DFT results

MgI₂(0001) grown on CuSbS₂(001) | r²SCAN+rVV10 | work per unit area to separate the interface into two free surfaces: 0.241 J/m^2 | minimum distance across the interface d_min: 3.83 angstrom | dipole-induced potential shift at the interface: -0.201 eV